When the (100) facet of WRuNi$_{2}$ (I4/mmm, No. 139) (7.3 Å thick) is calculated with PBEsol, the surface energy is 3.0 J m⁻².
When the (10-10) surface of PtAs (P63/mmc) (10.1 Å film) is calculated with HSE06 (remark: doubtful: it includes the strain energy of another functional's geometry), the surface energy is 0.6 J m⁻².
We ran PBEsol on the (100) facet of InGaPAs (Pmm2, No. 25) (10.1 Å thick) and found that its surface energy is 0.6 J m⁻².
When the (110) surface of RhZn (Pm-3m) (18.9 Å film) is calculated with HSE06 (remark: doubtful: it includes the strain energy of another functional's geometry), the surface energy is 1.8 J m⁻².
We ran PBEsol on the (010) facet of Ga$_{4}$BNP$_{4}$ (Cm, No. 8) (5.4 Å thick) and found that its surface energy is 0.8 J m⁻².
We ran mBEEF on the (110) facet of CsHSe (P2$_{1}$/m, No. 11) (10.8 Å thick) (remark: doubtful: it includes the strain energy of another functional's geometry) and found that its surface energy is 0.1 J m⁻².
We ran r2SCAN on the (11$\bar{2}$0) facet of KCrO$_{2}$ (potassium chromite) (P6$_{3}$/mmc, No. 194) (4.6 Å thick) (remark: not the ground state) and found that its surface energy is 1.4 J m⁻².
We ran PBEsol on the (110) facet of GdCu (Pm$\bar{3}$m, No. 221) (9.7 Å thick) and found that its surface energy is 1.1 J m⁻².
When the (110) facet of L21-TiNi$_{2}$Al (4.1 Å thick) is calculated with r2SCAN+rVV10 (remark: doubtful: it includes the strain energy of another functional's geometry), the surface energy is 2.2 J m⁻².
We ran BLYP on the (100) facet of KCaBrI$_{2}$ (P2$_{1}$/m, No. 11) (17.5 Å thick) (remark: doubtful: it includes the strain energy of another functional's geometry) and found that its surface energy is 0.1 J m⁻².
When the (11$\bar{2}$0) facet of RbPtO$_{6}$I (P312, No. 149) (10.4 Å thick) is calculated with r2SCAN+D3(BJ), the surface energy is 1.1 J m⁻².
When the (11-20) surface of ScInS2 (R-3m) (5.5 Å film) is calculated with r2SCAN, the surface energy is 0.8 J m⁻².
When the (100) surface of Ba2Mg6In (C2/m) (21.2 Å film) is calculated with HISS (remark: doubtful: it includes the strain energy of another functional's geometry), the surface energy is 0.5 J m⁻².
When the (001) facet of K$_{2}$Ag$_{2}$GeS$_{4}$ (Fddd, No. 70) (5.2 Å thick) is calculated with PET-MAD-S 1.6 (machine-learned potential), the surface energy is 0.2 J m⁻².
When the (100) facet of La$_{3}$CoBi (I4/mcm, No. 140) (11.2 Å thick) is calculated with HSE06 (remark: doubtful: it includes the strain energy of another functional's geometry), the surface energy is 0.8 J m⁻².
We ran r2SCAN on the (11-20) surface of PbTe (P63/mmc) (9.0 Å film) and found that its surface energy is 0.3 J m⁻².
When the (010) facet of Pb$_{5}$HgTe$_{6}$ (C2/m, No. 12) (13.5 Å thick) is calculated with PBEsol, the surface energy is 0.3 J m⁻².
We ran EAM (force field) on the (101) surface of ZrCo2Ni4 (I4/mmm) (3.7 Å film) and found that its surface energy is 2.2 J m⁻².
We ran HSE03+SOC on the (110) facet of MgLaAgIn (F$\bar{4}$3m, No. 216) (5.1 Å thick) (remark: doubtful: it includes the strain energy of another functional's geometry) and found that its surface energy is 0.8 J m⁻².
We ran MS-PBEl on the (010) facet of AlCu (P2$_{1}$/m, No. 11) (10.0 Å thick) (remark: doubtful: it includes the strain energy of another functional's geometry) and found that its surface energy is 1.4 J m⁻².
We ran HSE12+SOC on the (100) surface of CaCuPtGe2 (I-4m2) (8.4 Å film) (remark: doubtful: it includes the strain energy of another functional's geometry) and found that its surface energy is 1.0 J m⁻².
We ran HSE06 on the (110) facet of RuFe$_{2}$Al$_{3}$ (P4/mmm, No. 123) (4.1 Å thick) (remark: doubtful: it includes the strain energy of another functional's geometry) and found that its surface energy is 1.6 J m⁻².
When the (010) surface of Na2CN2 (C2/m) (14.8 Å film) is calculated with r2SCAN+rVV10 (remark: doubtful: it includes the strain energy of another functional's geometry), the surface energy is 0.4 J m⁻².
We ran r2SCAN+D3(BJ)-ATM on the (11-20) surface of CaSnTeO6 (P312) (10.6 Å film) (remark: doubtful: it includes the strain energy of another functional's geometry) and found that its surface energy is 1.6 J m⁻².
When the (001) facet of AgNiO$_{2}$ (silver nickelate) (C2/c, No. 15) (5.0 Å thick) is calculated with PET-OMat-S (machine-learned potential), the surface energy is 0.5 J m⁻².
We ran WC on the (100) facet of AuSnSb$_{2}$ (Cmmm, No. 65) (8.8 Å thick) (remark: doubtful: it includes the strain energy of another functional's geometry) and found that its surface energy is 0.5 J m⁻².
We ran r2SCAN+SOC on the (010) facet of TaRuSi (Pnma, No. 62) (3.8 Å thick) (remark: doubtful: it includes the strain energy of another functional's geometry) and found that its surface energy is 2.7 J m⁻².
When the (001) surface of Ta3Nb8 (C2/m) (6.2 Å film) is calculated with r2SCAN, the surface energy is 2.7 J m⁻².
When the (001) facet of PtSeTe (P2$_{1}$/m, No. 11) (13.6 Å thick) is calculated with HSE06 (remark: doubtful: it includes the strain energy of another functional's geometry), the surface energy is 0.7 J m⁻².
We ran HSE06 on the (100) facet of Ta$_{5}$WC$_{6}$ (C2/m, No. 12) (14.1 Å thick) (remark: doubtful: it includes the strain energy of another functional's geometry) and found that its surface energy is 3.3 J m⁻².
We ran r2SCAN on the (110) surface of MgTa4Rh5 (P4/mmm) (8.2 Å film) and found that its surface energy is 2.4 J m⁻².
We ran PBEsol on the (010) facet of Sc$_{3}$As$_{2}$S (Immm, No. 71) (5.3 Å thick) and found that its surface energy is 0.7 J m⁻².